First-principles data

We ran PET-OMAD-S (machine-learned potential) on AuGeAs (space group P3m1) and found that its bulk modulus is 97 GPa.

We ran MACE-MPA-0 (machine-learned potential) on MoW2C2Si (space group Amm2) and found that its bulk modulus is 278 GPa.

When RuZr2 (space group P-3m1) is calculated with HSE12, the bulk modulus is 151 GPa.

We ran GGA-PBEsol on AgPd3ZrHf (space group Imm2) and found that its bulk modulus is 165 GPa.